Compound  Symmetry  Case  Functional  Remark  Result
silicon  Fd-3m  decohesion at a (111) layer of sulfur atoms substituting for silicon, 1.95 S atoms/nm² (1 per 4 primitive surface cells), charge-neutral supercell, cleaved between atomic layers 2.36 Å apart  PBEsol on rescaled r²SCAN geometries  not checked against measurements  change in rigid work of separation per S atom relative to the pure crystal -0.73 eV; ideal cleavage strength (rigid separation, estimated at the opening where the r2SCAN stress peaks) 21.8 GPa; relative change in peak traction compared with the pure crystal, estimated at the r2SCAN peak opening 2.1 %
NbN  P-6m2  H trapped at a vacancy of Nb, H next to 2 Nb and 4 N, including the vacancy's formation, H taken from H2 gas, removed Nb referred to the pure element  r2SCAN meta-GGA  not checked against measurements  E<sub>sol</sub> (no ZPE) 3.65 eV; E<sub>sol</sub> (with ZPE) 3.77 eV
amorphous In-Ga-Zn oxide (In:Ga:Zn = 3:1:2)  -  Ga atom (neighbours O at 1.89, 1.90, 1.91 and 1.96 Å; H at 1.68 Å; nearest metal Zn at 3.04 Å; 1.68 Å from the defect) at interstitial H (charge -1; as H on metal; nearest metals Ga at 1.7 Å, In at 1.9 Å, Zn at 2.2 Å, Ga at 3.0 Å and In at 3.4 Å)  HSE06 ΔSCF on r²SCAN geometries  not checked against measurements; a learned potential made the glass; the structure isn't a minimum in HSE06; usually not the lowest form at this charge; without the cell's charged background, about 0.2 eV higher per unit of positive charge  Ga 2p BE shift vs. mean Ga BE of the defect-free film -0.02 eV
amorphous In-Zn oxide (In:Zn = 1:2)  -  O atom (bonded to 4 Zn at 1.96 to 2.24 Å), defect-free, quenched sample 2  r²SCAN with semicore states  such values missed their lab check; a learned potential made the glass  ¹⁷O quadrupolar coupling constant C_Q -2.87 MHz
the gas-phase reaction SeH(NEtMe) → Se + HNEtMe  -  -  transition-state theory on CCSD(T)//PBE0-D3(BJ)  not checked against measurements; the products need a change of spin  log10(k∞/s⁻¹) at 200 °C -2.1; log10(k∞/s⁻¹) at 300 °C 0.6; log10(k∞/s⁻¹) at 400 °C 2.5
OH-terminated amorphous TiO<sub>2</sub> (4.1 OH nm⁻²)  -  (1-ethyl-1,4-cyclohexadiene)(ethylbenzene)ruthenium adsorbed, 1.46 nm² surface unit cell  transition-state theory on optB88-vdW//r²SCAN+rVV10  not checked against measurements; crowded by its periodic images; one patch of a glass that a learned potential made  molecular desorption activation energy from the local Arrhenius slope at 250 °C 1.50 eV; log10[k<sub>des</sub>,mol (s⁻¹)] at 150 °C 0.4; log10[k<sub>des</sub>,mol (s⁻¹)] at 250 °C 3.8; log10[k<sub>des</sub>,mol (s⁻¹)] at 350 °C 6.2; log10[k<sub>des</sub>,mol (s⁻¹)] at 450 °C 7.8
amorphous InGaZnO<sub>4</sub>  -  Zn atom (bonded to 4 O; 3.84 Å from the defect) at an O vacancy holding one H (charge -1; as H on metal; the missing O was bonded to 1 In and 2 Zn; nearest metals Zn at 1.9 Å, In at 2.2 Å, Zn at 2.4 Å, Ga at 3.0 Å and Zn at 3.5 Å)  HSE06 on r²SCAN geometries  such values missed their lab check; a learned potential made the glass; metals trap two of the electrons, and in HSE06 such forms are almost never as stable as charge +1  ⁶⁷Zn NMR quadrupolar coupling parameter C_Q 23.8 MHz
reaction GeClBr<sub>3</sub>(g) → GeBr<sub>3</sub>(g) + Cl(g)  -  -  B2GP-PLYP-D3(BJ)//ωB97X-D3(BJ)  not checked against measurements  BDE at 0 K 3.62 eV
gas-phase reaction V(NMe2)4 → VH(NMe2)3 + MeN=CH2  -  -  transition-state theory on r²SCAN-D4//PBE0-D3(BJ)  not checked against measurements; the saddle lies below the separated products  log10(k∞/s⁻¹) at 200 °C -9.1; log10(k∞/s⁻¹) at 300 °C -5.1; log10(k∞/s⁻¹) at 400 °C -2.2
amorphous SiO2 with 4.1 OH per nm²  -  RuO4 adsorbed on a full inhibitor layer of acetic acid (bound by AcOH + OH* → C2H3O2* + H2O; 3.4 per nm²), less one molecule per cell,, 1.45 nm² cell  transition-state theory on rev-vdW-DF2//r²SCAN+rVV10  not checked against measurements; one patch of a glass that a learned potential made; the slab has a lower form; with estimated vibrations  molecular desorption activation energy from the local Arrhenius slope at 250 °C 0.26 eV; log10[k<sub>des</sub>,mol (s⁻¹)] at 150 °C 12.3; log10[k<sub>des</sub>,mol (s⁻¹)] at 250 °C 12.9
ZrO2  P42/nmc  Au on Zr's site  r2SCAN meta-GGA  this charge state isn't settled  minimum Au–O interatomic distance in charge state +3 1.94 Å; off-center displacement of Au (charge state +3) 0.28 Å; minimum Au–O interatomic distance in charge state -2 2.14 Å; off-center displacement of Au (charge state -2) 0.21 Å
nitrogen incorporated in place of oxygen in an amorphous In-Zn-O network (In-to-Zn ratio of 1 to 1)  -  charge -1, as a nitride ion, with N bonded to In at 2.09 Å, In at 2.13 Å, In at 2.14 Å, In at 2.16 Å  r2SCAN meta-GGA  a learned potential made the glass  highest harmonic vibrational frequency of the defect atoms (host fixed) 650 cm-1; q<sub>Bader</sub> of that N -1.50 e
alpha-alumina  -  defect pair of an O vacancy defect and a H interstitial, charge +1, C2 symmetry, local vibrational mode: the 2nd highest of 3  r2SCAN meta-GGA  the H fills the vacancy  harmonic vibrational frequency 1136 cm-1
gas-phase reaction of Nb((CH<sub>3</sub>)<sub>3</sub>CN)(N(CH<sub>3</sub>)<sub>2</sub>)3 with SiH<sub>4</sub> to form the addition product Nb((CH<sub>3</sub>)<sub>3</sub>CNH)(N(CH<sub>3</sub>)<sub>2</sub>)3(SiH<sub>3</sub>)  -  -  ωB97M-V//ωB97X-D3(BJ)  -  Eckart tunneling coefficient of the highest-lying transition state at 100 °C 5.9; Eckart tunneling coefficient of the highest-lying transition state at 200 °C 2.7; Eckart tunneling coefficient of the highest-lying transition state at 300 °C 1.9; Eckart tunneling coefficient of the highest-lying transition state at 400 °C 1.6
La_Hf substitution in the TiN(001)/amorphous HfO<sub>2</sub>/TiN(001) sandwich containing 5.2 extra O per nm²  -  in amorphous HfO<sub>2</sub>, 9.5 Å from the outermost electrode layer at interface 2, site with 7 O nearest neighbours, areal density 8.6×10¹³ cm⁻²  LAK  one site in one model; includes a wider rearrangement of the stack; not checked against measurements  formation energy E<sub>form</sub> at the metal electrode's Fermi level (chemical potentials from dhcp La and hcp Hf) 0.87 eV
beta-silicon nitride  -  Ce atom occupying a Si lattice site  r2SCAN meta-GGA  this charge state isn't settled  minimum Ce–N interatomic distance in charge state +2 2.15 Å; off-center displacement of Ce (charge state +2) 2.10 Å
gaseous c-C3F6  -  name: hexafluorocyclopropane  PBE0-D3(BJ)//ωB97X-D3(BJ)  -  VIE 11.91 eV
amorphous phase of In-Ga-Zn-O with 2:1:2 cation stoichiometry  -  O atom (neighbours Zn at 1.96 Å (which has 4 O), Zn at 2.06 Å (5 O), In at 2.11 Å (4 O), In at 2.17 Å (6 O)), pristine, quenched model 1, 1 eV broadening, energies calibrated against the measured ZnO peak  r²SCAN with half a core hole  not checked against measurements; a learned potential made the glass  oxygen K-edge photoabsorption cross section at peak 1 of 3 1.32 Mb; absolute height of the 2nd of 3 peaks in the oxygen K-edge absorption spectrum 1.15 Mb; peak absorption cross section σ<sub>peak</sub> at the oxygen K edge (3rd peak out of 3) 0.77 Mb
monoclinic (P21/c) Hf<sub>0.5</sub>Zr<sub>0.5</sub>O<sub>2</sub> where Gd occupies 6.25% of the cation sites and F occupies 3.12% of the anion sites  -  zero external stress, random alloy modelled by one Hf<sub>15</sub>Zr<sub>15</sub>Gd<sub>2</sub>O<sub>62</sub>F<sub>2</sub> SQS  HSE06 on r²SCAN+rVV10 geometries  not checked against measurements  energy above the polar orthorhombic phase (Pca2_1) -57.1 meV per formula unit
protonolysis reaction Al(CH<sub>3</sub>)<sub>2</sub>Cl(g) + HI(g) → Al(CH<sub>3</sub>)ClI(g) + CH<sub>4</sub>(g)  -  -  transition-state theory with Eckart tunneling on r²SCAN-D4//ωB97X-D3(BJ)  the same calculation in ωB97M-V missed its lab check on rates  log₁₀[k<sub>∞</sub>(100 °C)/(cm³ molec⁻¹ s⁻¹)] -13.1; log₁₀[k<sub>∞</sub>(200 °C)/(cm³ molec⁻¹ s⁻¹)] -13.1; log₁₀[k<sub>∞</sub>(300 °C)/(cm³ molec⁻¹ s⁻¹)] -13.0; log₁₀[k<sub>∞</sub>(400 °C)/(cm³ molec⁻¹ s⁻¹)] -13.0
Be-doped monoclinic HfO<sub>2</sub> (P21/c) with Be on 6.25% of cation sites and charge-compensating vacancies on 3.12% of O sites  -  zero external stress, random alloy modelled by one Hf<sub>30</sub>Be<sub>2</sub>O<sub>62</sub> SQS  HSE06 on r²SCAN+rVV10 geometries  not checked against measurements  calculated E<sub>gap</sub> (counting any defect levels) 5.49 eV
gaseous TeI4  -  name: tellurium tetraiodide  ωB97X-D3(BJ)  -  min. Te-I distance (centre to ligand) 2.629 Å; longest centre–ligand distance r<sub>max</sub>(Te–I) 2.807 Å; narrowest I–Te–I angle 90 deg; maximum I–Te–I valence angle 180 deg
Ni(iPr-dad) adsorbed on Ni/Si-terminated NiSi(111)  -  iPr-dad: 1,4-diisopropyl-1,4-diazabutadiene  rev-vdW-DF2  -  d<sub>min</sub>(Ni–Si), adsorbate Ni to surface Si 2.22 Å; nearest-neighbour distance from adsorbate Ni to surface Ni 2.55 Å; d<sub>min</sub>(N–Si), adsorbate N to surface Si 1.82 Å; r<sub>max</sub>(C–C), adsorbate-internal bonds 1.53 Å; longest C-N bond length in the adsorbate 1.51 Å; adsorbate Ni–C bond length 2.12 Å
gaseous Se(tBu)Cl⁻  -  doublet, anion of: (tert-butyl)chloroselenium  ωB97X-D3(BJ)  -  ZPE 3.338 eV
isolated Sn⁰–Hg⁰ atom pair  -  most stable electronic state found, E = 0 for the dissociated atoms  scalar-relativistic r²SCAN  not checked against measurements  interaction energy at a separation of 2.6 Å -0.528 eV
the aqueous cleavage of the Si-N bond of Si(NHSiH3)2F-NHSiH3 (a cluster model of silicon nitride) by NH2O⁻  -  3 further explicit waters, etchant at 1 mol/L, associative path  ωB97M-V/C-PCM//B3LYP-D4  this method missed its lab check; in ωB97M-V/SMD it lies below a neighboring minimum, so is no barrier from that side  ΔG of TS2 vs. separated reactants (H transfer, 25 °C) 16.9 kJ/mol
elementary step *SiI<sub>3</sub>N(C(CH<sub>3</sub>)(NCH(CH<sub>3</sub>)<sub>2</sub>))(CH(CH<sub>3</sub>)<sub>2</sub>) → *iPr-amd + *SiI<sub>3</sub> on δ-Ni<sub>2</sub>Si(100) (Ni-terminated, axes b < a < c)  -  iPr-amd: N,N'-diisopropylacetamidinate  harmonic transition-state theory on optB88-vdW//rev-vdW-DF2  the same calculation in rev-vdW-DF2 missed its lab check on barriers; a lower, chelated state may have been missed; the path may rise further; only an estimate, as no saddle converged; further bonds break past the saddle  base-10 logarithm of the forward reaction rate constant in s⁻¹ at 200 °C 11.6; base-10 logarithm of the forward reaction rate constant in s⁻¹ at 300 °C 11.7; base-10 logarithm of the forward reaction rate constant in s⁻¹ at 400 °C 11.8
uncovered (0001) face of cobalt  -  C atom (bonded to H and 2 C; one of 3 alike) of intact adsorbed benzene, adsorption density 1.19 nm⁻²  r²SCAN ΔSCF on r²SCAN+rVV10 geometries  not checked against measurements  core-level C 1s binding-energy shift (relative to C bonded to H and 2 C in gaseous C6H6, after adding the adsorbate-free surface's work function) -0.65 eV; initial-state part of the C 1s shift (relative to C bonded to H and 2 C in gaseous C6H6, after adding the adsorbate-free surface's work function) 2.38 eV; final-state (screening) part of the C 1s shift (relative to C bonded to H and 2 C in gaseous C6H6, after adding the adsorbate-free surface's work function) -3.03 eV
hexagonal gallium nitride  -  Co interstitial, most stable configuration on the diffusion path  DFT (PBEsol)  not checked against measurements  relaxation volume ΔV<sub>rel</sub> of the +2 charge state, Fermi energy at the valence band edge 11.9 Å^3; ΔV<sub>rel</sub> (q = +2, E<sub>F</sub> = E<sub>C</sub>) 23.1 Å^3
H-decorated O vacancy near the interface of amorphous HfO<sub>2</sub> on amorphous In<sub>3</sub>GaZn<sub>2</sub>O<sub>8</sub>  -  a-In<sub>3</sub>GaZn<sub>2</sub>O<sub>8</sub> side of interface 1, d = 0.5 Å  HSE06 hybrid DFT  one site in one model; the passivant doesn't stay bonded at the defect  net spin magnetic moment in charge state +2 1 μ_B; H–O bond length, the shortest bond of the H atom, in charge state +2 0.974 Å; partial charge of the hydrogen atom from intrinsic atomic orbitals, charge state +2 0.36 e; peak single-atom spin from Hirshfeld population analysis, on Ga, in the +2 charge state 0.30 μ_B
Si<sub>3</sub>Ge in the P-4m2 structure with 12.5% Te occupancy of the Ge sublattice (1.5×10²¹ cm⁻³)  -  long-range-ordered alloy, regularly spaced neutral dopants, constrained to the pristine r2SCAN cell, no SO coupling  TASK on r²SCAN geometries  the same calculation in HSE06 missed its lab check  calculated shift in bandgap energy from the undoped to the doped crystal (host-like band edges) -0.460 eV
otherwise H-terminated Ge(110)  -  band of the Si-H stretch of SiH3 bonded to Ge (one mode per cell) at the reacting site before the step SiH3* → SiH* + H2(g) (at two bonded surface atoms (Ge-SiH3 and Ge-H)), 1.4 nm² supercell  r²SCAN+rVV10  -  d<sub>avg</sub> of the bonds involved in the stretching mode 1.480 Å; axial component of the bond's Cartesian interatomic force constant 17.1 eV/Å²